Computed values

PBEsol predicts that AlCuPtTi (space group F-43m) has a DOS within ~0.4 eV of E<sub>F</sub> of 0.434 states/eV per atom.

r2SCAN+SOC gives a neutral Mo-on-S antisite (next to 1 Re and 2 Ti) in a sheet of TiMoReS6 (27-atom cell) a DOS within ~0.4 eV of E<sub>F</sub> of 0.134 states/eV per atom.

r2SCAN gives a neutral Se vacancy in a sheet of Nb2CSSe (35-atom cell) a DOS within ~0.4 eV of E<sub>F</sub> of 0.291 states/eV per atom.

LDA gives TiMo2 (space group Fd-3m) a DOS within ~0.4 eV of E<sub>F</sub> of 0.720 states/eV per atom.

WC predicts that Si<sub>Rh</sub> in Sn<sub>2</sub>Rh (space group I4/mcm) (1 in 8) has a DOS within ~0.4 eV of E<sub>F</sub> of 0.444 states/eV per atom.

PBEsol predicts that InTiO2 (space group C2/m) has a DOS within ~0.4 eV of E<sub>F</sub> of 0.768 states/eV per atom, a VRH shear modulus G of 45.48 GPa, an isotropic Young's modulus in the Voigt–Reuss–Hill (VRH) scheme of 122.2 GPa, a VRH Poisson's ratio of 0.343, a longitudinal wave velocity of the polycrystalline aggregate of 5.798 km/s and a speed of sound (shear waves, polycrystal) of 2.835 km/s.

MS-PBEl predicts that AlCu<sub>2</sub>PtSc<sub>4</sub> (space group R-3m) has a DOS within ~0.4 eV of E<sub>F</sub> of 0.610 states/eV per atom.

r2SCAN+SOC predicts that Ge substituting for Si (site 1 of 2) in NbTi2Si2C5 (space group P3m1) (1 in 8) has a DOS within ~0.4 eV of E<sub>F</sub> of 0.307 states/eV per atom.

MS2 gives FeNiRh4S8 (space group F-43m) a DOS within ~0.4 eV of E<sub>F</sub> of 0.498 states/eV per atom.

PBEsol gives ScYGe<sub>2</sub> (space group Pmc2<sub>1</sub>) a DOS within ~0.4 eV of E<sub>F</sub> of 0.504 states/eV per atom.

r2SCAN predicts that Cu<sub>Y</sub><sup>0</sup> in InCuAgY (space group F-43m) (32-atom cell) has a DOS within ~0.4 eV of E<sub>F</sub> of 0.377 states/eV per atom.

r2SCAN+SOC predicts that P<sub>C</sub> in ZrHfCN (space group I-4m2) (1 in 8) has a DOS within ~0.4 eV of E<sub>F</sub> of 0.245 states/eV per atom.

LDA gives AlIn (space group Pmma) a DOS within ~0.4 eV of E<sub>F</sub> of 0.445 states/eV per atom.

HSEsol predicts that SnIn<sub>2</sub>La (space group P4/mmm) has a DOS within ~0.4 eV of E<sub>F</sub> of 0.409 states/eV per atom.

PBEsol predicts that Mn<sub>Hf</sub> in Cu<sub>2</sub>Hf (space group I4/mmm) (1 in 9) has a DOS within ~0.4 eV of E<sub>F</sub> of 0.443 states/eV per atom, a spin polarization near the Fermi level of 0.57 %, a net μ<sub>spin</sub> per cell of 4.374 Bohr magnetons and a maximum site-projected spin moment of 3.757 Bohr magnetons.

HSE06 gives Mo<sub>Ti</sub> (site 2 of 2) in Ti<sub>3</sub>Zr<sub>4</sub>N<sub>7</sub> (space group P-1) (1 in 6) a DOS within ~0.4 eV of E<sub>F</sub> of 0.277 states/eV per atom.